When a C atom (in C3H10N, which has no bond to the surface; bonded to 3 H and N; one of 3 alike) of reacted NMe3 (turned into C3H10N (with H from the slab, with no bond to the surface)) on SiO2 (amorphous, 4.1 surface OH per nm²) (adsorbed at an areal density of 0.69/nm²) is calculated with r2SCAN+rVV10 (remark: one small patch, and a learned potential made the glass; the surface is metastable, as it has a lower form; other products may be lower), the bond length C-H is 1.09 Å, the bond length C-N is 1.48 Å and the height above the adsorbate-free surface's top heavy atom is 0.6 Å.